{"compound": "hafnon (HfSiO4)", "system": "V_O center, charge -3, spin 1/2, about Cs symmetry, nucleus: Si with 3 O at 1.77 to 1.78 Å and 1 Hf at 2.53 Å, 2.53 Å from the atom with the most spin", "method": "HSE", "remark": "the state is in doubt; the isotropic part lacks core polarization", "isotropic ²⁹Si hyperfine coupling a [MHz]": 41.0, "axial ²⁹Si hyperfine coupling b (A∥ = a + 2b) [MHz]": -16.8}
{"compound": "diamond cubic Si", "space_group": "Fd-3m", "system": "Se on Si's site next to a vacancy of Si, charge 0, spin 1, about C3v symmetry, nucleus: Si with 3 Si at 2.35 to 2.37 Å, with the most spin, mean of 3 alike", "method": "HSE", "remark": "the ground state is unsure; the isotropic part lacks core polarization", "isotropic ²⁹Si hyperfine coupling a [MHz]": -236, "axial ²⁹Si hyperfine coupling b (A∥ = a + 2b) [MHz]": -18.4}
{"compound": "beta-Si3N4", "space_group": "P6_3/m", "system": "Sb_Si center, charge 0, spin 1/2, about Cs symmetry, nucleus: Si with 4 N at 1.71 to 1.74 Å, 5.89 Å from the atom with the most spin, mean of 2 alike", "method": "r2SCAN on HSE06 geometries", "remark": "this charge is never the stable one; the isotropic part lacks core polarization", "isotropic ²⁹Si hyperfine coupling a [MHz]": -8.43, "axial ²⁹Si hyperfine coupling b (A∥ = a + 2b) [MHz]": -0.54}
{"compound": "α-quartz SiO2", "space_group": "P3221", "system": "C on Si's site, charge +1, spin 1/2, about C1 symmetry, nucleus: Si with 4 O at 1.61 to 1.62 Å, 4.15 Å from the atom with the most spin", "method": "DD-PBE0 on HSE06 geometries", "remark": "the isotropic part lacks core polarization", "isotropic ²⁹Si hyperfine coupling a [MHz]": -0.69, "axial ²⁹Si hyperfine coupling b (A∥ = a + 2b) [MHz]": -0.32}